Computed values

According to r²SCAN, Os substituting for Ru in CeRuSi3 [I4mm] (1 in 5) (remark: doubtful) has a DOS near E_F (about ±0.4 eV) of 1.235 states/eV per atom.
According to BEEF-vdW, neutral O_i in In3TiSc12 [P4/mmm, tetragonal] (32-atom simulation cell) has a DOS near E_F (about ±0.4 eV) of 1.369 states/eV per atom.
At the TM level, In_Fe in a sheet of Ga2Fe2S5 (1-in-8 replacement) (remark: not the ground state; doubtful: the cells may be in different spin or electronic states, so their differences needn't come from the stated change) shows a DOS near E_F (about ±0.4 eV) of 0.379 states/eV per atom.
According to GGA-PBEsol, In substituting for Mg in MgNi4Sb [F-43m] (1 in 4) has a DOS near E_F (about ±0.4 eV) of 0.980 states/eV per atom.
At the r²SCAN level, Sn_In in In2Sr6NF [Fm-3m, cubic] (1-in-8 replacement) (remark: doubtful) shows a DOS near E_F (about ±0.4 eV) of 0.571 states/eV per atom.
According to r²SCAN, a neutral Y vacancy (next to 1 Pt and 5 S) in Y5PtS4 [I4/mmm] (30-atom cell) has a DOS near E_F (about ±0.4 eV) of 0.458 states/eV per atom.
At the SG4 level, a neutral Ta-on-Sn antisite in Ta6CoSn2 [P31m] (27-atom cell) shows a DOS near E_F (about ±0.4 eV) of 0.734 states/eV per atom.
According to r²SCAN, IrRuMo4Ta2 [Pmmm, orthorhombic] has a DOS near E_F (about ±0.4 eV) of 0.968 states/eV per atom, a VRH shear modulus G of 114.8 GPa, an E_VRH of 302.3 GPa, a ν_VRH of 0.317, a longitudinal sound velocity v_l (polycrystalline) of 5.608 km s⁻¹ and a polycrystalline transverse sound velocity of 2.903 km s⁻¹.